We ran GLLB-SC on a 2D form of Ge₂Sb₂Se₅ [P-3m1, #164] (thickness 1 layer) and found that its theoretical minimum direct energy gap is 1.105 eV.
When S_W⁰ in ordered W₀.₅Mo₀.₅SeS [P-6m2, #187] (24-atom cell, chemical potentials of the pure elements) is calculated with MACE-MPA-0 (machine-learned potential) (remark: doubtful: it includes the strain energy of another functional's geometry), the ΔEf is 4.9 eV.
When a (110) slab of Heusler SnNi₂Li (t_film = 4.2 Å) is calculated with DFT (PBE), the theoretical band gap is 0.0 eV.
When a (010) thin film of PtTiSi₂ (thickness ≈ 13 Å, indices referred to the ordered cell, Ni substituted for the outermost Pt) is calculated with DFT (PBE), the DOS near EF (about ±0.2 eV) is 0.576 states/eV per atom.
When a (001) slab of fcc titanium (t_film = 12.2 Å) is calculated with DFT (PBE), the work function is 4.1 eV. In experiments on Ti (P63/mmc), the work function is 4.1 eV (polycrystal, preferred literature value).
When a (11-20) slab of Ga₂InP₃ [P3m1, #156] (t_film = 5.9 Å) is calculated with DFT (PBEsol), the valence band maximum below the vacuum level is 5.3 eV.
We ran RPBE on Sb_Sn (next to 2 C) in Sn₂Si₂CGe₃ [Pm, #6] (25% Sb doping) and found that its DOS near EF (about ±0.4 eV) is 0.143 states/eV per atom.
When V_Ga⁰ (4-fold site) in inverse spinel magnesium gallium oxide [Imma, #74] (28-atom cell, chemical potentials of the pure elements) is calculated with DFT (PBEsol) (remark: doubtful: it includes the strain energy of another functional's geometry), the ΔEf is 10.0 eV.